Computed values

Au3W (Pmmn), +1.5% uniaxial deformation along [010]
functional: PET-OMat-S (machine-learned potential)
cell volume per atom: 17.4 Å^3/atom